Within PBEsol, Cu3Co3FeNb in P-4m2, no. 115 is found to have a volume of 11.5 A^3/atom.